Simulation summary

r2SCAN+rVV10//rev-vdW-DF2 run on elementary step Al(CH2CHCH2)(C2H5)2* → Al(CH2CHCH2)(C2H5)* + C2H5* on RhAl(110) with mixed Al/Rh termination (remark: the same calculation in rev-vdW-DF2 missed its lab check) finished: E_TS − E_IS, with the adsorbed reactant as initial state = 0.26 eV, TS energy vs. gas-phase reactant = -2.42 eV
HSE06-D3(BJ)//r2SCAN+rVV10 run on amorphous Si3N4, surface groups: 4.3 NH2/nm² + 4.3 NH/nm², (diisopropylamino)silane adsorbed, lateral cell area: 1.16 nm² (remark: not checked against measurements; one patch of a glass that a learned potential made; the slab has a lower form) finished: energy of molecular adsorption, with negative values meaning bound = -0.81 eV
r2SCAN+rVV10 run on a-InGaZnO4 slab with a surface OH concentration of 6.9 per nm², reaction O-H* + AlMe2(OiPr) → O-AlMe(OiPr)* + CH4 (first ligand exchange), periodic cell with a 1.16 nm² cross section (remark: one patch of a glass that a learned potential made; the saddle covers only part of the step; charges from the smooth valence density) finished: net charge on the reacting H atom from Bader analysis of the transition state = 0.35 e, net charge on the reacting Al atom from Bader analysis of the transition state = 2.39 e, net charge on the reacting C atom from Bader analysis of the transition state = -0.48 e
r2SCAN run on baddeleyite-type hafnium(IV) oxide, carbon-lithium pair (C_O–Li_i), most stable geometry for each charge state (remark: the supercell may bias an open shell's anisotropy; not checked against measurements) finished: minimum principal component of the elastic dipole tensor for q = 0 (positive = expansive) = 3.8 eV, intermediate eigenvalue of the elastic dipole tensor in charge state 0 (positive for lattice expansion) = 6.4 eV, elastic dipole tensor, max. principal value (q = 0, > 0 for expansion) = 15.6 eV
r2SCAN+rVV10 run on a 4-atom Sn cluster on monolayer MoS2, lowest form found, unreacted with the surface (remark: this method missed its lab check) finished: E_b/n relative to isolated adatoms (positive = attractive) = 1.33 eV, single-atom removal energy, referenced to an isolated adatom on the surface = 1.96 eV, cluster binding energy per atom with respect to atoms in vacuum (> 0 if bound) = 2.52 eV, energy to split into supported clusters of 2 and 2 atoms = 2.24 eV
r2SCAN run on B-doped Σ9 (114)[1-10] symmetric tilt grain boundary of fcc Rh, interstitial site of lowest energy, 1 impurity atom per 1.23 nm² (remark: this method missed its lab check) finished: segregation energy with respect to the interstitial solute in bulk Rh (negative if bound) = -0.62 eV
LAK + Boltzmann transport run on bcc W(110) with a thin SiO2 capping layer made by melt-quenching, areal atomic density of layer 40 nm⁻², 2 samples averaged, 114 Å² periodic surface cell (remark: the same calculation in r2SCAN missed its lab check; a learned potential made the layer) finished: 1 − p, with p the Fuchs specularity parameter (0 for specular reflection) = 0.619, Δρ·d per surface, thick-film limit, averaged over current directions = 10.10 μΩ cm nm, excess resistivity × film thickness per surface, thick-film limit, for current flow along [001] = 13.59 μΩ cm nm, excess resistivity × film thickness per surface, thick-film limit, for current flow along [1-10] = 6.59 μΩ cm nm
ωB97M-V//ωB97X-D3(BJ) run on electron-induced dipolar dissociation of gaseous ZnF(NH2) into F⁻ and Zn(NH2)⁺ (remark: not checked against measurements) finished: minimum energy thermochemically required for the reaction at 0 K = 10.04 eV
transition-state theory on RPBE//r2SCAN+rVV10 run on Si(110) with a single hydrogen atom chemisorbed on each first-layer silicon atom, etch step (*Si)(*SiH)2SiH + HF(g) + H2O(g) → (*Si)(*SiH)SiHF + *SiH2 + H2O(g) (HF breaking the Si-Si chain bond, with H2O as the proton's relay), periodic slab with a lateral area of 1.25 nm² (remark: r2SCAN+rVV10 missed its lab check on barriers; a lower path may exist) finished: common logarithm of the rate coefficient in s⁻¹ for crossing the barrier from the adsorbed state at 25 °C = -24.9
HSE06+rVV10 on r2SCAN+rVV10 geometries run on isolated Na atom on suspended single-layer h-BN containing a hexavacancy whose 6 edge atoms are each passivated by one H (remark: the same calculation in r2SCAN+rVV10 missed its lab check) finished: E_bind at the most favourable binding site, free-atom reference, positive when bound = 0.15 eV, E_TS − E_free atom for penetration through the sheet = 1.18 eV, energy change from an adatom on the pristine sheet to the most stable site = -0.01 eV, energy at the through-sheet saddle point with respect to an adatom on the defect-free sheet = 1.32 eV
r2SCAN+rVV10 run on a-SiO2 surface, OH coverage 4.1 nm⁻², etch step (*O)3Si(OH) + HCl(g) → (*O)3SiCl + H2O(g) (HCl replacing OH), at one SiO₄ unit with initial-state Si–O distances of 1.59, 1.61, 1.64 and 1.65 Å, lateral cell area 1.45 nm² (remark: this method missed its lab check on barriers; a lower path may exist; one patch of a glass that a learned potential made; one site of one small amorphous model; the surface is metastable, as it has a lower form) finished: reaction barrier with respect to the adsorbed reactant = 1.36 eV, E_TS − E_separated reactants = 0.84 eV, reverse activation energy from the adsorbed products = 0.56 eV
DD-PBE0 on HSE06 geometries run on monoclinic ZrO2 (P21/c), C on O's site, charge +3, spin 1/2, on the O site with 3 Zr at a mean 2.09 Å, about C1 symmetry, nucleus: O with 1 C at 1.38 Å and 2 Zr at 2.21 to 2.23 Å, 1.38 Å from the atom with the most spin finished: Fermi contact hyperfine coupling a_iso of ¹⁷O = -10.4 MHz, A_dip(¹⁷O) (A∥ = A_iso + 2A_dip) = -18.7 MHz, e²qQ/h for ¹⁷O = -7.17 MHz, spin density integrated over the atom's Voronoi cell = 0.107 electrons
r2SCAN run on nitrogen vacancy near the Si2N2O/Si(001) interface, 4.3 Å into the amorphous Si2N2O from interface 1, total charge +1, reaction: among the atoms of the N vacancy + H2, a step that breaks Si-Si and H-H and forms N-Si, Si-H, Si-H and Si-H (remark: one path at one site in one model; a more direct path may be much lower; the H2 is bound to the site; not checked against measurements) finished: forward reaction barrier = 0.03 eV, E_a,rev = 1.01 eV
a collision-limit estimate on ωB97M(2)//PBE0-D3(BJ) run on gas-phase reaction [Mg(vinyl)2]2 → 2 Mg(vinyl)2 (remark: not checked against measurements) finished: log10 k_∞ (s⁻¹), upper bound, 200 °C = 4.7, log10 k_∞ (s⁻¹), upper bound, 300 °C = 7.4, log10 k_∞ (s⁻¹), upper bound, 400 °C = 9.2
PBEsol on r2SCAN geometries run on Mo (Im-3m), Zr on Mo's site at the top of the slip by 1/2[11-1] on (112) (remark: not checked against measurements) finished: ΔE_seg (site adjacent to the fault plane, nearest position, negative = segregation favored) = -0.264 eV
r2SCAN+rVV10 run on polar Pca2₁ phase of ZrO2 with 6.25 cat.% La and compensating vacancies on 1.56% of O sites, (001) film, equibiaxial strain +1%, one SQS realization, cell contents Zr30La2O63 (remark: not checked against measurements) finished: one third of the trace of the static dielectric tensor at fixed strain = 27.3, ε_zz^S (static, z along the film normal) = 29.6, mean electronic dielectric constant = 5.00, ε_a at fixed strain (static, long axis) = 23.1, strain-clamped static dielectric constant ε_bb = 29.1, static k value along the polar c axis at fixed strain = 29.6
binary-encounter-Bethe (BEB) theory on Hartree-Fock orbitals with an ωB97M-V threshold run on gaseous InMe2(CH2Ph), name: (benzyl)dimethylindium (remark: not checked against measurements) finished: total electron-impact ionization cross section at 50 eV = 24.0 Å², total electron-impact ionization cross section at 70 eV = 25.3 Å², total electron-impact ionization cross section at 100 eV = 24.6 Å², total electron-impact ionization cross section at 200 eV = 19.6 Å², total electron-impact ionization cross section at 500 eV = 11.6 Å², total electron-impact ionization cross section at 1000 eV = 7.08 Å²
r2SCAN ΔSCF on r2SCAN+rVV10 geometries run on uncovered, distorted (100) face of TaN in its cubic phase, C atom (in C3H9Si; bonded to 3 H and Si; C-Si 1.92 Å) of reacted SiMe3Cl (split into C3H9Si (on Ta) and Cl (on Ta)), adsorbed at a surface density of 0.65 × 10¹⁴ per cm² (remark: its lab check passed, but had no case like this; the thin slab distorts; the surface is metastable, as it has a lower form; the slab is probably too thin, so it may be 0.4 eV off; other products may be lower) finished: C 1s XPS peak position on a Fermi-referenced binding-energy scale calibrated with one measured line = 284.39 eV
r2SCAN+rVV10 on rev-vdW-DF2 geometries run on single Rh atom on freestanding pristine monolayer 1H-TaS2 (remark: this method missed its lab check; noisy, as this method makes the sheet falsely magnetic) finished: E_bind at the most favourable binding site, free-atom reference, positive when bound = 4.44 eV, E_TS − E_free atom for penetration through the sheet = -1.54 eV
RPBE run on W adatom on Pt(111), adsorbed without reacting with the surface (remark: the same calculation in r2SCAN+rVV10 missed its lab check) finished: energy required to remove the adatom from the surface to vacuum as a free atom = 5.89 eV
r2SCAN-D4//ωB97X-D3(BJ) run on gas-phase dissociative ionization e⁻ + Ir(acac)(C2H4) → Ir(acac) + C2H4⁺ + 2 e⁻, acac: acetylacetonato (remark: not checked against measurements) finished: minimum energy thermochemically required for the reaction at 0 K = 12.77 eV
r2SCAN-D4//PBE0-D3(BJ) run on gas-phase reaction Ru(PhEt)(cod) → Ru(cod) + PhEt, PhEt: ethylbenzene, cod: 1,5-cyclooctadiene (remark: not checked against measurements) finished: bond dissociation enthalpy at 298 K = 248.7 kJ mol⁻¹
HSE06 (relaxed in HSE06) run on one added water molecule (whole or as two hydroxyls) in amorphous In-Ga-Zn oxide (In:Ga:Zn = 1:4:1), at a site beside a void where it rests at charge 0 as two hydroxyls, with O bonded to Ga at 1.84 Å, Zn at 2.09 Å, and O bonded to In at 2.21 Å, In at 2.26 Å, In at 2.44 Å, Fermi level at the conduction band minimum, against water vapour (remark: a learned potential made the glass; not checked against measurements, and a related check on crystals missed; without dispersion; one site in one model) finished: formation energy in charge state 0 = -0.92 eV
scalar-relativistic r2SCAN run on single gas-phase pair of neutral As and Pd atoms, lowest electronic state found, interaction energy divided by the bare nuclear Coulomb repulsion (remark: not checked against measurements) finished: screening function at an interatomic distance of 2.2 Å = -0.000233
HSE06-D3//r2SCAN+rVV10 run on SiMe4 adsorbed on fluorinated β-Ga2O3(010), with 2.9 terminal F and 8.7 bridging F per nm², coverage 0.73 per nm², intact (remark: not checked against measurements; the surface is metastable, as it has a lower form; a bond of the surface opens) finished: electronic adsorption energy ΔE_ads, exothermic negative = -0.85 eV
r2SCAN+rVV10 run on rutile polymorph of TiO2, (001) film, in-plane lattice fixed 50% of the way from stress-free to that of IrO2, P42/mnm structure (remark: not checked against measurements) finished: mean bond distance around Ti = 1.947 angstrom, shortest Ti bond length = 1.946 angstrom, effective coordination number (ECoN) of Ti = 6, maximum Ti displacement from the ideal position = 0.00 angstrom, maximum O displacement from the ideal position = 0.01 angstrom
ωB97M-V//ωB97X-D3(BJ) run on gas-phase dissociation TiCl2(OEt) → TiCl(OEt) + Cl (remark: not checked against measurements) finished: dissociation energy at 0 K = 4.70 eV
HSE06 run on O vacancy near the interface of orthorhombic Hf0.5Zr0.5O2(100) on amorphous SiO2, distance to interface 1 = 0.6 Å, in a-SiO2, nearest neighbors 1 × Hf, 1 × Si (remark: one site in one model; includes a wider rearrangement of the stack; not converged with the cell's size; this method missed its lab check) finished: ε(+2/0) − E_VBM (orthorhombic Hf0.5Zr0.5O2) = 4.19 eV, transition level below conduction band of orthorhombic Hf0.5Zr0.5O2 (+2/0) = 1.37 eV, E(+2/0) − E_V, with E_V of amorphous SiO2 = 4.74 eV, conduction band minimum of amorphous SiO2 minus the (+2/0) charge transition level = 2.73 eV
HSE06 on r2SCAN geometries run on amorphous In-Ga-Zn-O (In:Ga:Zn = 1:3:2), Ga atom (neighbours O at 1.86, 1.87, 1.92 and 1.96 Å; nearest metal Ga at 2.87 Å; 2.26 Å from the defect) at an O vacancy (charge +2; the missing O was bonded to 1 In and 2 Ga; nearest metals Ga at 2.3 Å, In at 2.3 Å, Ga at 2.8 Å, Ga at 3.2 Å and Ga at 3.2 Å) (remark: such values missed their lab check; a learned potential made the glass) finished: NQCC C_Q for Ga-71 = 58.3 MHz, η_Q = 0.08
optB88-vdW//rev-vdW-DF2 run on the reaction Ta(CH3)3Cl2(g) + 25/2 SiH2Cl2(g) → TaSi2(s) + 15/2 SiHCl3(g) + 3 SiH3CH3(g) + 2 H2(g) + 9/2 HCl(g) (remark: this method missed its lab check, putting depositions too far uphill) finished: reaction energy (electronic) = 0.58 eV, free energy change of the reaction at 200 °C, 1 bar of each gas = -0.92 eV, free energy change of the reaction at 300 °C, 1 bar of each gas = -1.20 eV, free energy change of the reaction at 400 °C, 1 bar of each gas = -1.50 eV
LDA run on B1-phase AlN with Sc occupying 41.7% of cation sites, stress-free, Al28Sc20N48 SQS supercell, one configuration (remark: the same calculation in r2SCAN+rVV10 missed its lab check) finished: energy relative to the wurtzite phase = -51.7 meV per formula unit
ωB97X-D3(BJ) run on gaseous AlCl(OiPr)⁻, singlet, anion of: chloro(isopropoxo)aluminium finished: Al–Cl separation = 2.337 angstrom, Al–O separation = 1.767 angstrom, Cl-Al-O bond angle = 99 °